r2SCAN meta-GGA run on Sr2Sb (space group I4/mmm, #139), Sb-site Sn (Sn_Sb), 1 of 10 replaced (remark: doubtful: the cells may be in different spin or electronic states, so their differences needn't come from the stated change) finished: lattice constant a = 5.035 Å, unit cell dimension c = 17.89 Å, average distance from the dopant site to its 9 nearest neighbors = 3.507 Å, per-atom volume change ΔV/V_0 = -0.111 %
r2SCAN+rVV10 run on BaYMn4P4 (space group P4/mmm, #123), P-site Sb (Sb_P) (4-fold site), 1 of 16 replaced finished: average DOS within approximately ±0.4 eV of the Fermi level = 0.441 states/eV per atom, spin polarization near the Fermi level = 5.33 %, total spin moment m_s of the cell = 33.73 Bohr magnetons, largest on-site spin moment = 2.260 Bohr magnetons
HSEsol run on La2Pd4Al3Si (space group P-4m2, #115), Pd-site In (In_Pd) (site 2 of 3), 1 of 16 replaced finished: average DOS within approximately ±0.4 eV of the Fermi level = 0.485 states/eV per atom
r2SCAN meta-GGA run on GaAl6P3As4 (space group P-1) finished: average DOS within approximately ±0.4 eV of the Fermi level = 0.330 states/eV per atom
MACE-MPA-0+D3(BJ) (machine-learned potential) run on YAgSSe (space group P21) finished: compression modulus = 63 GPa
r2SCAN-L run on VO2 (space group Cmcm, #63) finished: magnetization M = 0.33 Bohr magnetons per atom
PET-OMat-S (machine-learned potential) run on ordered Cd0.875Hg0.125S (space group P3m1, #156), neutral Cd vacancy (V_Cd) (site 4 of 7), 48-atom host supercell, chemical potentials taken from the elemental phases finished: formation enthalpy = 3.70 eV
r2SCAN+D3(BJ)-ATM run on Cs2ThCl6 (space group Fm-3m), Ba substituting for Cs, 1 in 8 finished: total spin moment m_s of the cell = 1 Bohr magnetons, largest on-site spin moment = 0.203 Bohr magnetons